{"formula": "Ca3Mg8La", "sg": "#160", "xc": "r²SCAN", "density of states within about 0.4 eV of the Fermi level [states/eV per atom]": 0.674}
{"formula": "MgLa2Y", "sg": "#12", "xc": "GGA-PBEsol", "density of states within about 0.4 eV of the Fermi level [states/eV per atom]": 1.203}
{"formula": "V4SiSb2", "sg": "#140", "xc": "r²SCAN", "density of states within about 0.4 eV of the Fermi level [states/eV per atom]": 0.782}
{"formula": "Ti3FeS6", "sg": "#163", "xc": "r²SCAN", "density of states within about 0.4 eV of the Fermi level [states/eV per atom]": 0.473, "spin polarisation near the Fermi level [%]": -39.54, "largest spin moment on one atom [μB]": 3.434}
{"formula": "La3TiBi5", "sg": "#193", "case": "calcium on the lanthanum site, on 1 of 12 sublattice sites", "xc": "HSE12", "density of states within about 0.4 eV of the Fermi level [states/eV per atom]": 0.252}
{"formula": "Zr5Mo", "sg": "#123", "xc": "DFT-LDA", "density of states within about 0.4 eV of the Fermi level [states/eV per atom]": 1.520}
{"formula": "1T-PdSe2", "xc": "r²SCAN", "density of states within about 0.4 eV of the Fermi level [states/eV per atom]": 0.370}
{"formula": "L12 Ag3In", "case": "titanium on the indium site, on 1 of 8 sublattice sites", "xc": "optB88-vdW", "density of states within about 0.4 eV of the Fermi level [states/eV per atom]": 0.364}